DFT results

formula; symmetry; case; theory; result; experimental value
LuCoAl2; Cmcm; -; r²SCAN; elastic Debye temperature 369.1 K; -
LiYbSi; P-6m2; -; r²SCAN; "density 5.633 g/cm³; mean distance to the nearest neighbour 2.765 Å; lattice constant a 4.581 Å; lattice constant c 10.13 Å; mean distance from the Si site to its 3 nearest neighbours 2.662 Å"; -
ordered Ga2.5Al0.5NAs2; Cm; -; GGA-PBEsol; theoretical band gap 0.00 eV; -
Au3In2; R-3m; -; LDA; "density of states within about 0.2 eV of the Fermi level 0.340 states/eV per atom; energy relative to the P-3m1 structure 97.58 meV/atom"; -
C12H10CuN12; P-1; (001)-plane biaxial strain: -1.5%; r²SCAN+D4; net magnetic moment 0.03 μB/atom; -
cinnabar (HgS); -; -; GW (G0W0@PBE); theoretical smallest direct gap 2.288 eV; band gap 2.0 eV (red form)
Ag2CuIn2; I4/mmm; -; vdW-DF3-opt1; formation energy 0.07 eV/atom; -
CuAlSe2; P4_2/m; -; PBEsol+D3; mean electron effective mass 0.53 m_e; -